DFT results

Calculations on nickel monoaluminide (Pm-3m) (in tension along [100], other stresses relaxed) with DFT (PBEsol) (remark: the same calculation in r2SCAN missed its lab check; in r2SCAN an instability sets in before the peak) yield an ideal tensile strength (first maximum of the true stress) of 42.5 GPa.
Calculations on the surface reaction RuCl(CO)3(ads) + AlH3Cl(ads) → RuHCl(CO)3(ads) + AlH2Cl(ads) on Al-terminated RuAl(100) with r²SCAN+rVV10//rev-vdW-DF2 (remark: this method puts whole depositions too far uphill) yield a reaction energy for separately adsorbed reactants and products of 0.69 eV.
Calculations on an O atom (bonded to 1 In, 2 Ga and 1 Zn; 3.10 Å from the defect) at interstitial H (charge -1; as a hydroxyl; nearest metals Zn at 2.2 Å, Ga at 2.4 Å, Ga at 2.6 Å, In at 2.7 Å and Ga at 3.1 Å) in InGaZnO4 in the amorphous state with HSE06 on r²SCAN geometries (remark: such values missed their lab check; a learned potential made the glass; the structure isn't a minimum in HSE06; metals trap two of the electrons, and in HSE06 such forms are almost never as stable as charge +1; includes a lasting rearrangement of the glass) yield a ¹⁷O quadrupolar coupling constant C_Q of -3.19 MHz.
Calculations on an O atom (bonded to 3 Ga; 3.20 Å from the defect) at an O vacancy (charge 0; the missing O was bonded to 2 Ga; nearest metals Ga at 1.3 Å, Ga at 1.6 Å, Ga at 3.0 Å, Ga at 3.5 Å and Ga at 3.7 Å) in Ga2O3 in the amorphous state with LAK on r²SCAN geometries (remark: such values missed their lab check; a learned potential made the glass; includes a lasting rearrangement of the glass) yield a ¹⁷O quadrupolar coupling constant C_Q of 5.15 MHz.
Calculations on the β-Si3N4(0001) surface bearing 6.0 NH2 and 6.0 NH per nm², with adsorbed SF6 (coverage 0.67 per nm², intact) with ωB97M-V//r²SCAN+rVV10 (remark: not checked against measurements) yield an adsorption energy E_ads (negative = exothermic) of -0.25 eV.
Calculations on a single gas-phase pair of neutral Br and Sb atoms (lowest electronic state found, head-on collision, by centre-of-mass energy) with scalar-relativistic MP2 (remark: not checked against measurements) yield a minimum approach distance at an energy of 1 eV of 1.965 Å, a minimum approach distance at an energy of 3 eV of 1.881 Å, a minimum approach distance at an energy of 10 eV of 1.706 Å, a minimum approach distance at an energy of 30 eV of 1.478 Å, a minimum approach distance at an energy of 100 eV of 1.182 Å and a minimum approach distance at an energy of 300 eV of 0.924 Å.
Calculations on an osmium dopant on a hafnium site in m-hafnium dioxide (net spin 2 μB at charge 0 and 1 μB at charge -1) with DD-r²SCAN yield an acceptor ionization energy (1-/0) of 3.97 eV and an Ec − ε(1-/0) of 2.61 eV.
Calculations on an N vacancy with added Cl near the interface of SiO2 on Si3N4 (1.1 Å into the amorphous SiO2 from interface 1) with hybrid DFT (HSE06) (remark: one site in one model) yield a net spin moment of the cell at charge +2 of 0.00 Bohr magnetons, a shortest bond length of the Cl atom, to Si, charge state +2 of 2.125 Å and an IAO atomic charge of Cl for the defect in charge state +2 of -0.09 e.
Calculations on ZnF2* on Rh(111) with detailed balance with unit sticking on RPBE//rev-vdW-DF2 (remark: the same calculation in rev-vdW-DF2 missed its lab check on binding energies; some starts fell apart, so it may be short-lived) yield a lg(k_des/s⁻¹) at T = 200 °C of 7.9, a lg(k_des/s⁻¹) at T = 300 °C of 9.1 and a lg(k_des/s⁻¹) at T = 400 °C of 9.8.
Calculations on a Ga atom (bonded to 4 O; 2.58 Å from the defect) at an O vacancy (charge +2; the missing O was bonded to 2 In and 2 Ga; nearest metals In at 2.2 Å, Ga at 2.4 Å, In at 2.5 Å, Ga at 2.6 Å and Ga at 3.4 Å) in amorphous In-Ga-O with In:Ga = 3:1 with DFT (r2SCAN) (remark: such values missed their lab check; a learned potential made the glass; includes a lasting rearrangement of the glass) yield a gallium-71 quadrupolar coupling C_Q of 22.5 MHz and a quadrupole asymmetry parameter η of 0.63.
Calculations on a free-standing 0.65 nm thick (11-20) film of Pd2Si (P-62m) (10 atomic layers, unlike faces with the top one Pd-terminated and cut 0.44 Å above the next Pd layer) with DFT (r2SCAN) (remark: not checked against measurements) yield an excess energy with respect to bulk at 0 K of 0.453 eV/atom and a surface excess energy based on nominal area at 0 K of 1.66 J m-2.
With HSE06 on r²SCAN geometries, we obtain for an O atom (bonded to 2 In, 1 Ga and 1 Zn at 1.91 to 2.28 Å) in amorphous multicomponent oxide with In, Ga and Zn cations in a mole ratio of 1:3:6 (defect-free, quenched sample 1) (remark: such values missed their lab check; a learned potential made the glass; the sign means little, as η is near 1) a ¹⁷O quadrupolar coupling constant C_Q of -2.68 MHz.